Task: estimate the r2SCAN+rVV10//rev-vdW-DF2 result for the Mo(HF)(NH)F₃ adsorbate on the mixed molybdenum/nitrogen termination of beta-Mo₂N(001) (remark: the same calculation in rev-vdW-DF2 missed its lab check).
Answer: formation energy referenced to solid Mo and gas-phase HF, NH₃ and H₂ -5.74 eV

Q: What does transition-state theory on optB88-vdW//r2SCAN+rVV10 give for the reaction O-H* + SiH4 → O-SiH3* + H2 on amorphous Si₂N₂O substrate exposing 1.7 NH₂, 3.4 OH and 3.4 NH sites per square nanometer (1.18 nm² surface unit cell, gas-phase pressure of 10 Pa) (remark: r2SCAN+rVV10 missed its lab check on sticking probabilities; its edge-sharing tetrahedra may be unusually reactive; one patch of a glass that a learned potential made; the slab has a lower form)?
A: The log10 of the site-normalised net rate (s⁻¹) at 150 °C, parallel reactions not considered is -10.7, the log10 of the site-normalised net rate (s⁻¹) at 250 °C, parallel reactions not considered is -8.3, the log10 of the site-normalised net rate (s⁻¹) at 350 °C, parallel reactions not considered is -6.7 and the log10 of the site-normalised net rate (s⁻¹) at 450 °C, parallel reactions not considered is -5.5.

Task: estimate the scalar-relativistic MP2 result for a two-atom system of uncharged P and As in free space (lowest electronic state found, relative to the separated-atom limit) (remark: not checked against measurements).
Answer: energy relative to the separated atoms at R = 1.1 Å 52.64 eV, energy relative to the separated atoms at R = 1.2 Å 33.23 eV, energy relative to the separated atoms at R = 1.3 Å 19.69 eV, energy relative to the separated atoms at R = 1.4 Å 10.42 eV, energy relative to the separated atoms at R = 1.5 Å 4.273 eV and energy relative to the separated atoms at R = 1.6 Å 0.336 eV

Task: estimate the PBEsol ΔSCF on r2SCAN+rVV10 geometries result for a Cl atom (bonded to Ir of the surface) of reacted WCl6 (split into Cl5W (on Ir and O) and Cl (on Ir)) on (2×2)-O_fcc/Ir(111) at θ_O = 0.25 (adsorbed at an areal density of 0.98/nm²) (remark: its lab check passed, but had no case like this; other products may be lower).
Answer: binding energy Eb of the chlorine 2p3/2 level with respect to the Fermi energy after calibration to one experimental line 197.04 eV

Q: What does r2SCAN+rVV10 give for the reaction Al(CH3)3(g) + H* → Al(CH3)2* + CH4(g) (exchange with a surface group; the molecule's C atom bonds to the surface group's H atom, and the rest of the molecule stays on the surface) at a surface P atom on InP(001)-(2×2), H-covered (1.39 nm² periodic cell with one H atom on every dimer) (remark: not checked against measurements)?
A: The precursor-state adsorption energy before reaction (negative = bound) is -1.11 eV, the net reaction energy including product desorption, from separated reactants to separated products is -0.98 eV, the pre-desorption reaction energy, from separated reactants to adsorbed products is -1.19 eV and the energy required to desorb the gaseous product is 0.21 eV.

Task: estimate the DFT (r2SCAN) result for an O atom (bonded to 1 Ga and 3 Zn; 2.26 Å from the defect) at an O vacancy holding two H (charge +2; as one H on metal and a hydroxyl; the missing O was bonded to 3 In and 1 Zn; nearest metals In at 2.0 Å, In at 2.3 Å, In at 2.4 Å, Zn at 2.4 Å and Zn at 3.0 Å) in amorphous-phase InGaZnO₄ (remark: such values missed their lab check; a learned potential made the glass).
Answer: C_Q (e²qQ/h) of ¹⁷O -2.61 MHz and quadrupolar asymmetry parameter ηQ 0.40

Task: estimate the PBE0-D3(BJ) result for gaseous Ni(iPrCp)2.
Answer: ΔE(BS singlet − triplet) 39.0 kJ mol⁻¹

Q: What does r2SCAN+rVV10 give for adsorbed C₂H₂ on a fluorinated monoclinic HfO₂ (-111) surface carrying 18.3 F atoms per nm² (molecular adsorption, coverage 0.76 nm⁻²) (remark: the surface is metastable, as it has a lower form)?
A: The surface deformation energy is 0.11 eV, the adsorbate deformation energy is 0.00 eV, the interaction energy between the distorted adsorbate and distorted surface is -0.50 eV, the non-local van der Waals contribution to the adsorption energy is -0.19 eV, the ΔZPE_ads is 0.04 eV and the largest harmonic wavenumber of the adsorbed species is 3474 cm^-1.

Q: What does LDA on r2SCAN geometries give for slip by 1/3[-12-10] on (10-10) in Ru in P63/mmc (under 2% tensile biaxial strain in the plane) (remark: not checked against measurements)?
A: The unstable stacking-fault energy, relaxed only along the normal is 1413 mJ/m².

Q: What does harmonic transition-state theory on RPBE//rev-vdW-DF2 give for the reaction Mo(Cp)* → Mo* + (Cp)* on Si-terminated tetragonal MoSi2(112) (remark: the surface itself rearranges; a much lower path may exist)?
A: The log10 of the site-normalized backward rate constant in s⁻¹ at unit coverages, 300 °C is 8.4.

Q: What does rev-vdW-DF2 give for a single germanium solute atom on a substitutional site 2.5 Å below the (110) surface of copper?
A: The signed vertical distance of Ge above the clean slab's top atoms is -2.48 angstrom, the Ge displacement from the ideal lattice site is 0.01 angstrom, the shortest d(Ge–Cu) is 2.54 angstrom, the Bader charge on Ge is 0.06 e and the Δr_max (host atoms) is 0.05 angstrom.

Task: estimate the HSE06 on r2SCAN+rVV10 geometries result for a freestanding (100)-oriented ZrO₂ thin film 6 cation layers thick, cut from the ferroelectric orthorhombic Pca2_1 phase (polar axis: c, surface substitution: one O by 2 Cl, substitutions per face: 1, cell area: 26 Å²) (remark: not checked against measurements).
Answer: surface energy per unit area (mean of both faces, relative to the crystal and free HCl and H2O at 0 K) 0.9 J/m², E_form referenced to monoclinic P21/c bulk and free molecular HCl and H₂O at 0 K 313.1 meV per cation, parent bulk phase energy with the monoclinic (P21/c) bulk set to zero 62.7 meV per cation, oxygen-to-chlorine substitution energy of the bare film per O replaced by 2 Cl (reactant HCl, byproduct H₂O, negative if favorable) -0.704 eV, magnitude of the vacuum-level offset between the two faces 0.00 eV and change in ionization potential relative to the bare film (from the bulk VBM, averaged over both surfaces) 0.73 eV

Q: What does r2SCAN with HSE06 band edges give for ruthenium at an interstitial site (Ruᵢ) in wurtzite InN in P6₃mc (remark: an unsure finite-size correction; a lower state may be missing; this method missed its lab check on levels)?
A: The 0–0 transition energy for hole capture starting from charge state +2 is 0.44 eV, the structural relaxation energy after a defect of charge +2 captures a hole is 0.43 eV, the mean energy of the phonons coupled to hole capture by a centre of charge +2 is 31 meV and the classical activation barrier to radiationless hole capture at a centre of charge +2 is 0.00 eV.

Q: What does r2SCAN-D4//ωB97X-D3(BJ) give for the gas-phase dissociative electron attachment e⁻ + Sn(tBu) → Sn + tBu⁻ (remark: not checked against measurements; an atom's spin-orbit lowering may be too small)?
A: The thermochemical threshold at 0 K is 1.80 eV.

Q: What does r2SCAN+rVV10//rev-vdW-DF2 give for the elementary step SiH₃Cl* + * → SiH₂Cl* + H* on tetragonal WSi₂(112) with Si termination (remark: the same calculation in rev-vdW-DF2 missed its lab check; the saddle is mainly another motion than the bond's breaking)?
A: The transition-state energy relative to the adsorbed reactant is 0.32 eV and the ETS − E(gas-phase reactant) is -0.02 eV.

Q: What does ωB97M-V/SMD//B3LYP-D4 give for the aqueous cleavage of the Si-O bond of Si(OSiH3)2F-OSiH3 (a cluster model of SiO2) by water (helped by H2SO4) (3 further explicit waters, etchant at 1 mol/L, its parts already together, associative path) (remark: this method missed its lab check)?
A: The in vacuo electronic energy contribution to the free energy of activation at 25 °C is -18.4 kJ mol⁻¹, the continuum solvation correction ΔΔG_solv to the free-energy barrier at 25 °C is 33.7 kJ mol⁻¹, the ZPE part of the Gibbs barrier (25 °C) is -2.8 kJ mol⁻¹, the thermal enthalpy component of the free energy barrier at 25 °C is -2.6 kJ mol⁻¹ and the entropic contribution (−TΔS‡) to the Gibbs free energy of activation at 25 °C is 65.4 kJ mol⁻¹.

Q: What does PBE0-D3(BJ)//ωB97X-D3(BJ) give for the gas-phase ion-pair formation e⁻ + HfCpH → HfCp⁺ + H⁻ + e⁻ (remark: not checked against measurements; a ground state's spin is unsure; a structure keeps a stray imaginary mode)?
A: The thermochemical threshold at 0 K is 8.33 eV.

Task: estimate the rev-vdW-DF2 result for the reaction AlBr2I* → AlBrI* + Br* on Al-terminated Al3Ta(110).
Answer: Al–Br distance in the transition state, breaking bond 4.87 angstrom, transition-state imaginary-mode wavenumber with immobile slab atoms, sign dropped 13 cm^-1, net Bader charge of the adsorbate at the transition state -1.17 e and ZPVE correction to the forward barrier height -0.01 eV

Task: estimate the r2SCAN+rVV10//rev-vdW-DF2 result for the reaction vtms* → Si(CH3)2(CHCH2)* + CH3* on Al-terminated θ-CuAl2(001) (vtms: vinyltrimethylsilane, SiC5H12) (remark: the same calculation in rev-vdW-DF2 missed its lab check).
Answer: transition-state energy relative to the adsorbed reactant 1.94 eV and ETS − E(gas-phase reactant) 0.24 eV

Q: What does ωB97M-V//PBE0-D3(BJ) give for gaseous PtCl2 (remark: spin-orbit coupling is treated only roughly)?
A: The ΔE(BS singlet − triplet) is 27.5 kJ mol⁻¹.

Q: What does B2GP-PLYP-D3(BJ)//ωB97X-D3(BJ) give for the gas-phase dissociative electron attachment e⁻ + BaH → Ba + H⁻ (remark: not checked against measurements)?
A: The thermochemical threshold at 0 K is 1.39 eV.

Task: estimate the r2SCAN+rVV10//rev-vdW-DF2 result for the reaction Sc(Cp)* → Sc(cyclo[CCHCHCHCH])* + H* on Al/Sc-terminated Al3Sc(111) precovered with 13.8 Al per nm² (surface cell area 1.16 nm²) (remark: this method puts whole depositions too far uphill; the surface itself rearranges).
Answer: reaction energy with each species adsorbed separately 0.55 eV

Task: estimate the r2SCAN-D4//ωB97X-D3(BJ) result for the gas-phase dissociative ionization e⁻ + In(O)Me → InMe⁺ + O + 2 e⁻ (remark: not checked against measurements).
Answer: thermochemical threshold at 0 K 10.87 eV

Q: What does transition-state theory on rev-vdW-DF2//r2SCAN+rVV10 give for the reaction N-H* + MoO2Br2 → N-MoO2Br* + HBr at a full inhibitor layer of acetic acid (bound by AcOH + NH2* → C2H3O2* + NH3; 4.3 per nm²) on amorphous Si₃N₄ with 4.3 NH₂ and 4.3 NH per 100 Å² of surface (1.16 nm² surface unit cell, gas-phase pressure of 10 Pa) (remark: not checked against measurements; its edge-sharing tetrahedra may be unusually reactive; one patch of a glass that a learned potential made; the slab has a lower form; with estimated vibrations)?
A: The Arrhenius parameter Ea for the rate constant from the adsorbed state at 400 °C is 1.45 eV, the log10 of the rate constant from the adsorbed state in s⁻¹ at 400 °C is 2.4, the log kb (base 10, backward reaction, s⁻¹) at 400 °C is 9.9 and the log10 of the reaction probability per impingement at T = 400 °C is -9.7.

Task: estimate the ωB97M-V//ωB97X-D3(BJ) result for the gas-phase dissociation Cu(NEt2)⁻ → Cu⁻ + NEt2 (remark: not checked against measurements).
Answer: dissociation energy at 0 K 1.63 eV

Task: estimate the r2SCAN+rVV10 result for a surface Ti atom (bonded to 5 N, and to O of the adsorbate; 0.3 Å above the adsorbate-free surface's top heavy atom; one of 3 alike) beside the adsorbed product of the step RuO4 → RuO3* + O* on clean TiN(100) slab (adsorbed at an areal density of 0.86/nm²) (remark: may be in another magnetic state; the product may have lower forms).
Answer: shortest Ti-N bond distance 2.12 angstrom, length of the longest titanium–nitrogen bond 2.48 angstrom and interatomic distance of the Ti-O bond (substrate to adsorbate) 1.77 angstrom

Q: What does ωB97M-V//ωB97X-D3(BJ) give for the gas-phase dissociative electron attachment e⁻ + AlHMeCl → AlHCl⁻ + CH3 (remark: not checked against measurements)?
A: The thermochemical threshold at 0 K is 1.97 eV.

Task: estimate the harmonic transition-state theory on r2SCAN+rVV10//rev-vdW-DF2 result for CH₃CHCH(a) → CH₃CCH(a) + H(a) on RhAl(110)-Al/Rh (remark: the same calculation in rev-vdW-DF2 missed its lab check on barriers).
Answer: log₁₀ of the forward rate constant kf (s⁻¹) at 200 °C 7.3, log₁₀ of the forward rate constant kf (s⁻¹) at 300 °C 8.3, log₁₀ of the forward rate constant kf (s⁻¹) at 400 °C 9.1 and log10 of the site-normalized backward rate constant in s⁻¹ at unit coverages, 300 °C 2.2

Task: estimate the PBEsol ΔSCF on r2SCAN geometries result for a hydrogen–silicon defect pair (Hᵢ–Si_B) in c-BN (charge 0, atom: Si with 1 H at 1.41 Å and 4 N at 1.71 to 1.76 Å, part of the defect) (remark: such values missed their lab check; the frozen core may make Si's shifts 10 to 20% too large).
Answer: Si 2p BE shift referenced to the silicon-on-boron defect with charge +1 -1.78 eV

Task: estimate the HSE06 at r2SCAN's lattice result for a vacancy–boron defect pair (V_C–B_Si) in 4H-SiC in P6₃mc (4H polytype, charge +1, C3v symmetry, local vibrational mode: the only one, mostly of atoms other than the defect's B, 2-fold degenerate, in a phonon gap) (remark: its lab check passed, but had no case like this).
Answer: mode frequency (harmonic) 697 cm^-1

Task: estimate the HSE06//r2SCAN+rVV10 result for the reaction 1/2 Cl2(g) → Cl(surface) on Si(111):Cl with one Cl on every top-layer Si atom, plus 1.7 adsorbed Cl per nm² (1.15 nm² surface cell) (remark: r2SCAN+rVV10 missed its lab check on metals; a rebuilt layer, which a real surface needn't reach).
Answer: integral reaction energy at this coverage, averaged from zero coverage -0.16 eV

Task: estimate the rev-vdW-DF2 result for adsorbed AlH₂ on Al-terminated Al₃Ti(110) (remark: this method missed its lab check).
Answer: formation energy using bulk aluminum and the gas-phase H₂ molecule as references -0.35 eV